Computed values

crystal; functional; remark; φ_Bn [eV]; φ_Bp [eV]
Hf3AlN (001) (Cmcm)/SrN6 (001) (Fddd) contact; r²SCAN+rVV10 with HSE06 band edges; this method failed a lab check: a barrier's change between two metals on one substrate; 1.77; 3.14
Ta5Si3 (211) (I4/mcm)/YOF (0001) (R-3m) contact; r²SCAN+rVV10 with HSE06 band edges; this method failed a lab check: a barrier's change between two metals on one substrate; 2.14; 4.52
Pbcn FeAl3Si2(001) on Fm-3m BaO(100); r²SCAN+rVV10 with HSE06 band edges; this method failed a lab check: a barrier's change between two metals on one substrate; 0.83; 2.40
GaN (10-10)/Ti2Ga interface; r²SCAN with HSE06 band edges; this method failed its lab check; 0.65; 2.50